compound	system	theory	P-Si internuclear distance across the new bond in the optimized product structure [angstrom]
H-covered Si(001)-2×1 with unrebonded SB steps	reaction PH3(g) + H* → PH2* + H2(g) (exchange with a surface group; the two bonds swap partners) at a surface Si atom at a step's edge, surface supercell of 4.73 nm²	r2SCAN+rVV10	2.27